Computed values

When Ir2RhNi (space group I-4m2, no. 119) is calculated with r2SCAN, the shear elastic modulus is 162 GPa, the elastic modulus is 413 GPa, the Poisson's ratio σ is 0.27, the volumetric mass density is 17.1 g/cm^3, the inverse volume compressibility is 303 GPa and the universal anisotropic index is 0.37.
We ran HSE06 on SrMnBr4 (space group Cccm) and found that its calculated band gap Eg is 4.61 eV.
We ran r2SCAN on La7RuPt4 (space group Cm) and found that its single-crystal elastic constant C46 is 1.7 GPa.
When Sn2NiBa3O9 (space group P-3m1, no. 164) is calculated with r2SCAN+U, the spin polarization at the Fermi level is 99 %.
We ran r2SCAN+U on V2CaO4 (space group P1, no. 1) and found that its volumetric mass density is 4.04 g/cm^3.
We ran r2SCAN on FrLi3S2 (space group C2/m) and found that its volume per atom is 22.5 Å^3/atom.
When Ga3Ru4B2 (space group P4/mmm, no. 123) is calculated with r2SCAN, the interband part of Im ε(ω) at a photon energy of 0.5 eV is 39, the interband part of Im ε(ω) at a photon energy of 0.75 eV is 26, the interband part of Im ε(ω) at a photon energy of 1 eV is 22, the interband part of Im ε(ω) at a photon energy of 1.25 eV is 25, the interband part of Im ε(ω) at a photon energy of 1.5 eV is 23 and the interband part of Im ε(ω) at a photon energy of 2 eV is 16.
We ran r2SCAN on Ni6La12Ge (space group Im-3, no. 204) and found that its per-atom electron population of the occupied Ge(4s) states is 1.5, its EF-referenced center of mass of the occupied Ge 4s partial DOS is -7.95 eV, its per-atom electron population of the occupied Ge(4p) states is 3.0 and its EF-referenced center of mass of the occupied Ge 4p partial DOS is -1.76 eV.
When SnGa3Ba (space group I4mm, no. 107) is calculated with r2SCAN, the L* value is 81, the CIELAB red-green coordinate a* is 1, the CIELAB yellow-blue coordinate b* is -3 and the C*ab is 3.
When BiGaSr3 (space group C2/m, no. 12) is calculated with r2SCAN+rVV10, the electric field gradient Vzz at Ga is -2.29 ×10²¹ V/m², the Ga quadrupolar asymmetry parameter ηQ is 0.17, the Ga quadrupolar coupling magnitude is 9.46 MHz, the Ga NQR frequency ν_NQR (highest line) is 4.76 MHz, the electric field gradient Vzz at Bi is 16.4 ×10²¹ V/m² and the Bi quadrupolar asymmetry parameter ηQ is 0.50.
When Sr6Y3Cu8FeO22 (space group P2/m) is calculated with r2SCAN+U, the minimum copper–oxygen bond distance d_min is 1.82 Å, the minimum iron–oxygen bond distance d_min is 1.87 Å, the minimum yttrium–oxygen bond distance d_min is 2.36 Å and the minimum strontium–oxygen bond distance d_min is 2.66 Å.
When Cs2NbIBr5 (space group I4mm) is calculated with HSE06, the calculated smallest direct gap is 1.20 eV.
When PtSe2 (space group Pbca, no. 61) is calculated with r2SCAN+rVV10, the in-plane electron effective mass is 0.47 m₀, the DOS effective mass md* of the conduction band is 1.4 m₀, the CB effective density of states at 300 K is 4.1e+19 per cm³, the splitting between the lowest and second-lowest conduction bands is 0.00 eV, the mh is 0.69 m₀ and the intralayer hole effective mass is 1.4 m₀.
When Sr2RhAgC (space group P4/mmm) is calculated with r2SCAN, the L* value is 75, the CIELAB red-green coordinate a* is 1, the CIELAB yellow-blue coordinate b* is 4 and the C*ab is 4.
We ran r2SCAN on Hg3TlF7 (space group C2/m, no. 12) and found that its ΔE(VB1–VB2) is 0.37 eV.
We ran r2SCAN+rVV10 on HgAg2GeTe4 (space group I-4, no. 82) and found that its K0 is 46 GPa.
When C24H14O (space group P21, no. 4) is calculated with r2SCAN + SOC, the valence-band spin splitting is 0.00 meV and the conduction band spin-splitting energy is 0.00 meV.
We ran r2SCAN+rVV10 on NpHBr6 (space group C2/m, no. 12) and found that its hull distance is 39 meV per atom, its crystal binding energy relative to isolated atoms is 3.04 eV per atom, its volumetric mass density is 4.82 g/cm^3 and its spin-orbit-corrected formation energy per atom is -1.040 eV per atom.
When AuCo2Th2 (space group Cmmm, no. 65) is calculated with r2SCAN, the interband part of Im ε(ω) at a photon energy of 0.5 eV is 72, the interband part of Im ε(ω) at a photon energy of 0.75 eV is 49, the interband part of Im ε(ω) at a photon energy of 1 eV is 37, the interband part of Im ε(ω) at a photon energy of 1.25 eV is 32, the interband part of Im ε(ω) at a photon energy of 1.5 eV is 30 and the interband part of Im ε(ω) at a photon energy of 2 eV is 27.
When TaSr2N3 (space group C2/c, no. 15) is calculated with r2SCAN, the per-atom electron population of the occupied Ta(5d) states is 3.1, the Ta 5d-band center vs. VBM (occupied states) is -2.71 eV, the per-atom electron population of the occupied N(2p) states is 4.4 and the N 2p-band center vs. VBM (occupied states) is -1.67 eV.
When CuZrHfMg (space group P4mm, no. 99) is calculated with r2SCAN, the minimum magnesium–copper bond distance d_min is 2.76 Å, the minimum hafnium–copper bond distance d_min is 2.78 Å and the minimum hafnium–zirconium bond distance d_min is 3.09 Å.
When ScZr2AlC (space group P4/mmm) is calculated with r2SCAN, the per-atom electron population of the occupied Sc(3d) states is 1.8, the EF-referenced center of mass of the occupied Sc 3d partial DOS is -2.16 eV, the per-atom electron population of the occupied Zr(4d) states is 3.0, the EF-referenced center of mass of the occupied Zr 4d partial DOS is -2.33 eV, the per-atom electron population of the occupied Al(3p) states is 2.6 and the EF-referenced center of mass of the occupied Al 3p partial DOS is -2.07 eV.
When Au6Pd3Mn (space group P-1, no. 2) is calculated with r2SCAN, the calculated band gap Eg is 0.00 eV.
When Ru4O3F9 (space group P1, no. 1) is calculated with r2SCAN, the DOS effective mass md* of the conduction band is 3.9 m₀, the CB effective density of states at 300 K is 1.9e+20 per cm³, the gap to the next-higher conduction band in the same spin channel is 0.06 eV, the mh is 21 m₀, the mh* (DOS) is 11 m₀ and the NV (300 K) is 8.9e+20 per cm³.